DFT results

With ωB97X-D3(BJ), we obtain for gaseous MoF2 (name: molybdenum difluoride) a net Hirshfeld charge on the Mo atom of 0.61 e, a Hirshfeld charge on each F atom of -0.30 e, a Hirshfeld atomic spin population of molybdenum of 3.80 and a Hirshfeld spin population on each F atom of 0.10.